Compound	Space group	System	Method	Remark	Result
CaMgGa3	#119	-	DFT (PBEsol)	-	bulk modulus 54 GPa
V4CoRu3	#229	-	RPA@PBEsol	doubtful: it includes the strain energy of another functional's geometry	energy of mixing from VRu and VCo in the Pm-3m structure 2.197 meV/atom
La2AgSn2	#127	-	PET-OMat-S (machine-learned potential)	without LO-TO splitting	highest zone-center phonon 159 cm-1
LaY4Se5	#166	(11-20) face, thickness t = 6.1 Å	DFT (PBEsol)	-	work function 2.79 eV
Pt2NiCu9	P-3m1	-	r2SCAN meta-GGA	-	density of states within about 0.4 eV of the Fermi level 0.549 states/eV per atom
Sr3In4Al2	#12	(0 1 0) face, thickness t = 7.3 Å	HISS	doubtful: it includes the strain energy of another functional's geometry	surface energy 0.80 J/m2
Mg2CdZn3Te6	#1	Cu_Mg (site 2 of 2), on 1 of 4 sublattice sites	HSE06 hybrid DFT	-	computed widest gap near the Fermi level 1.922 eV; computed gap between filled and empty levels 0.000 eV
Zr2CuGe4	Cmcm	(001) surface, 5.6 Å film	DFT (PBEsol)	-	work function 4.14 eV